DFT results

According to DFT (r2SCAN), Fe3Ni2Rh3 (Immm) has a ρλ figure of merit along the worst transport axis of 17.7 ×10⁻¹⁶ Ω m² and a spin polarization of the current of 85 %. According to DFT (r2SCAN), Sc₂FeGeSi (C2/m) has a ρλ figure of merit along the worst transport axis of 85.7 ×10⁻¹⁶ Ω m². According to DFT (r2SCAN), LaRuIrP₂ (I4̄m2) has a ρλ figure of merit along the worst transport axis of 20.6 ×10⁻¹⁶ Ω m². At the DFT (r2SCAN) level, YGe₂ (Cmcm) shows a ρλ figure of merit along the worst transport axis of 36.9 ×10⁻¹⁶ Ω m². At the DFT (r2SCAN) level, Sr₂AuGa₃ (P6̄m2) shows a ρλ figure of merit along the worst transport axis of 27.6 ×10⁻¹⁶ Ω m² and a spin polarization of the current of -10 %. At the DFT (r2SCAN) level, K₃Ba₃IrO₈ (R3̄m) shows a ρλ figure of merit along the worst transport axis of 118 ×10⁻¹⁶ Ω m² and a spin polarization of the current of 100 %. According to DFT (r2SCAN), PdZn₂Al (P4/mmm) has a ρλ figure of merit along the worst transport axis of 10.1 ×10⁻¹⁶ Ω m². According to r2SCAN+rVV10, NiSeCl (Pmmn) has a ρλ figure of merit along the worst transport axis of 61.0 ×10⁻¹⁶ Ω m². According to DFT (r2SCAN), Y2Ag5Zn5 (Pmmm) has a ρλ figure of merit along the worst transport axis of 14.8 ×10⁻¹⁶ Ω m². According to DFT (r2SCAN), Mg₂NiRuAs₂ (Ibam) has a ρλ figure of merit along the worst transport axis of 23.6 ×10⁻¹⁶ Ω m². According to DFT (r2SCAN), Hf₆TaIn₅ (Cmmm) has a ρλ figure of merit along the worst transport axis of 26.8 ×10⁻¹⁶ Ω m². According to DFT (r2SCAN), RhZnGa (Pmmm) has a ρλ figure of merit along the worst transport axis of 15.1 ×10⁻¹⁶ Ω m². According to DFT (r2SCAN), LaHf₂Co₉ (R3̄m) has a ρλ figure of merit along the worst transport axis of 17.6 ×10⁻¹⁶ Ω m² and a spin polarization of the current of 48 %. At the DFT (r2SCAN) level, Fe₃Rh₄Al (Pmmm) shows a ρλ figure of merit along the worst transport axis of 27.8 ×10⁻¹⁶ Ω m² and a spin polarization of the current of 49 %. According to DFT (r2SCAN), TiCo₃Ir₂Al₂ (P4̄m2) has a ρλ figure of merit along the worst transport axis of 39.1 ×10⁻¹⁶ Ω m² and a spin polarization of the current of 84 %. At the DFT (r2SCAN) level, La₆IrIn₂ (P6̄2m) shows a ρλ figure of merit along the worst transport axis of 43.4 ×10⁻¹⁶ Ω m² and a spin polarization of the current of 29 %. At the DFT (r2SCAN) level, MnIrGe₂ (C2/m) shows a ρλ figure of merit along the worst transport axis of 43.8 ×10⁻¹⁶ Ω m². At the DFT (r2SCAN) level, CaLa3Ge2 (Pmc21) shows a ρλ figure of merit along the worst transport axis of 108 ×10⁻¹⁶ Ω m² and a spin polarization of the current of 33 %. According to DFT (r2SCAN), Ni₄Cu₂Zn (C2/m) has a ρλ figure of merit along the worst transport axis of 12.8 ×10⁻¹⁶ Ω m² and a spin polarization of the current of 67 %. At the DFT (r2SCAN) level, Ca₉In₄H (I4/m) shows a ρλ figure of merit along the worst transport axis of 46.4 ×10⁻¹⁶ Ω m². According to r2SCAN+rVV10, SrLaRh (R3̄m) has a ρλ figure of merit along the worst transport axis of 37.9 ×10⁻¹⁶ Ω m². At the DFT (r2SCAN) level, Ca3Au3Sn2 (Cmcm) shows a ρλ figure of merit along the worst transport axis of 36.1 ×10⁻¹⁶ Ω m². According to DFT (r2SCAN), YMg₂Ni₉ (R3̄m) has a ρλ figure of merit along the worst transport axis of 16.2 ×10⁻¹⁶ Ω m² and a spin polarization of the current of 21 %. At the DFT (r2SCAN) level, Y₃IrAl₃GeSi (P6̄) shows a ρλ figure of merit along the worst transport axis of 40.9 ×10⁻¹⁶ Ω m².